* HfNi2ZnAl4 (space group I4/mmm), (101) surface, no spin: r2SCAN surface energy 1.80 J/m2
* BaAs8(001) surface (space group P-1, #2): r2SCAN surface energy 0.47 J/m2